First-principles data

Crystal & Space group & System & Functional & Remark & Specific surface energy [J m⁻²] \\
\hline
intermetallic CrPd3Au & #15 & (001) facet, 9.0 Å thick & HSEsol & not the ground state; doubtful: it includes the strain energy of another functional's geometry & 1.38 \\